Calculated properties

* C13H23N3O3 [P1, triclinic]: r2SCAN+rVV10 electron effective mass at 17° from the c axis 5.2 m₀, effective mass mn* for electrons 25° away from [011] 6.7 m₀, electron effective mass at 12° from the normal to the bc plane 24 m₀
* Sr2MnTaO6 [P2_1/c, monoclinic]: r2SCAN+U bulk modulus B 156 GPa
* MgW2O6 [Pmn2_1, orthorhombic]: r2SCAN+U Pugh's ductility index (B/G) 1.72, longitudinal wave velocity 5.67 km/s, speed of sound (transverse waves) 3.24 km/s, average sound velocity 3.60 km/s, Debye temperature 474 K, κph,min 1.3 W/m-K
* Cu2PdTe2Se [C2/m]: r2SCAN g(EF) 0.28 per eV per atom
* FeGa2Se4 [I-4, tetragonal]: r2SCAN average Fe Bader charge 0.96 e, average Ga Bader charge 1.07 e, average Se Bader charge -0.78 e
* Hf4ZnIn2 [Cmmm, orthorhombic]: r2SCAN average Hf Bader charge 0.53 e, average Zn Bader charge -1.16 e, average In Bader charge -0.42 e
* Sr2Pt8P [Amm2, orthorhombic]: r2SCAN bulk modulus B 157 GPa
* Ca2Rh3Ga [R-3m, rhombohedral]: r2SCAN average volume of calcium atoms by Bader partitioning 12.8 Å3, average volume of rhodium atoms by Bader partitioning 21.6 Å3, average volume of gallium atoms by Bader partitioning 15.5 Å3